Calculated properties

We ran LDA on K4Nb9O16 [Fmm2] and found that its volume is 13 Å3/atom.
We ran HSE06 on Ag4SnGe3P4H12I8Br4 [No. 1] and found that its hole Fermi surface complexity factor (HSE06) is 1.2, its smallest principal hole effective mass (HSE06) is 0.53 mₑ, its mh* in the heaviest direction (HSE06) is 2.52 mₑ, its smallest HSE06-calculated vertical energy distance from the hole band to the next band near the VB edge is 0.15 eV, its assured hole complexity factor calculated with the HSE06 hybrid functional is 1.2 and its assured HSE06 hole DOS effective mass is 0.92 mₑ.
When the (110) surface of N3SO2F [Cc] is calculated with r2SCAN+rVV10, the surface energy γ is 0.1 J/m².
We ran HSE06 on rhombohedral LaOF [R-3m] and found that its magnetization M is 0.0 μ_B/atom.